Computed values

| formula | system | theory | remark | result |
|---|---|---|---|---|
| V_O with added H near the a-Al2O3/a-SiO2 interface | a-SiO2 side of interface 1, d = 0.5 Å | r2SCAN | one site in one model; an unsure charge correction; not checked against measurements | H binding energy at fixed charge state q = +1 (free-atom reference, positive = bound) 4.59 eV; energy released on binding a free H atom, with the Fermi level at mid-gap of amorphous Al2O3 3.10 eV |
| C replacing O, plus added H, near the interface of an amorphous HfO2 layer on amorphous In3GaZn2O8 | a-In3GaZn2O8 side of interface 2, d = 6.4 Å | r2SCAN | one site in one model; includes a wider rearrangement of the stack; the passivant doesn't stay bonded at the defect; not checked against measurements | H binding energy at fixed charge state q = +6 (free-atom reference, positive = bound) 1.87 eV; H binding energy at fixed charge state q = +5 (free-atom reference, positive = bound) 4.53 eV; hydrogen binding energy (positive when bound, relative to the free atom) for E_F at the top of the valence band of amorphous In3GaZn2O8 4.67 eV; energy released on binding a free H atom, with the Fermi level at mid-gap of amorphous In3GaZn2O8 4.08 eV; H binding energy with E_F at the conduction band edge of a-In3GaZn2O8 (free-atom reference, positive = bound) 3.49 eV |
| C on O's site with added H near the interface of amorphous Al2O3 on amorphous InGa3Zn2O8 | 1.8 Å into the amorphous InGa3Zn2O8 from interface 1 | HSE06 | one site in one model; includes a wider rearrangement of the stack; an unsure charge correction; its depth differs with its charge; the passivant doesn't stay bonded at the defect; not checked against measurements | hydrogen binding energy (positive when bound, relative to the free atom) for E_F at the top of the valence band of amorphous InGa3Zn2O8 4.83 eV; energy released on binding a free H atom, with the Fermi level at mid-gap of amorphous InGa3Zn2O8 3.40 eV; H binding energy with E_F at the conduction band edge of a-InGa3Zn2O8 (free-atom reference, positive = bound) 1.97 eV |
| C replacing O, plus added H, near the interface of an amorphous Al2O3 layer on amorphous InGaZnO4 | a-InGaZnO4 side of interface 1, d = 1.2 Å | HISS | one site in one model; a nearby site is lower; a lower state of another sort isn't counted; includes a wider rearrangement of the stack; an unsure charge correction; the passivant doesn't stay bonded at the defect; its depth differs with its charge; not checked against measurements | H binding energy at fixed charge state q = +5 (free-atom reference, positive = bound) 5.18 eV |
| O vacancy with extra H near the As-terminated In0.5Ga0.5As(001)/Al2O3 interface | 5.2 Å deep in a-Al2O3 from interface 1 (top As-terminated (001) surface of In0.5Ga0.5As) | r2SCAN | one site in one model; a lower structure may be missing; not checked against measurements | E_b vs. free H atom (E_F = E_V of In0.5Ga0.5As, positive when bound) 2.80 eV; H binding energy E_b (free-atom reference, positive if bound, E_F at In0.5Ga0.5As midgap) 2.90 eV; binding energy with respect to free atomic hydrogen for a Fermi level at the In0.5Ga0.5As conduction-band edge (positive means favourable) 2.99 eV |
| O-site C complexed with added H near the boundary between amorphous Al2O3 and the (001) face of bixbyite In2O3 | in bixbyite In2O3, 6.2 Å from interface 1 | r2SCAN | one site in one model; includes a wider rearrangement of the stack; an unsure charge correction; its depth differs with its charge; the passivant doesn't stay bonded at the defect; not checked against measurements | binding energy E_B of H (free-atom reference, ε_F = E_VBM of cubic bixbyite In2O3, positive for exothermic binding) 3.41 eV; H removal energy referenced to the free atom at E_F = (E_c + E_v)/2 of bixbyite In2O3 (positive if bound) 2.57 eV |
| C on Si's site with added H near the interface of nitrided SiO2 on the polar faces of 4H-SiC | 0.7 Å into 4H-SiC from interface 1, Si face (0001) of 4H-SiC against nitrided SiO2 | HSE06 | one site in one model; the passivant doesn't stay bonded at the defect; its depth differs with its charge; not checked against measurements | H binding energy at fixed charge state q = +2 (free-atom reference, positive = bound) 3.55 eV |
| Pt_Si + H near the SiO2/Si(001) interface | in the silicon, 3.6 Å away from interface 1 | HSE06 | one site in one model; not checked against measurements | H detachment energy to a free atom (electron chemical potential at the Si conduction band bottom, positive if bound) 2.53 eV |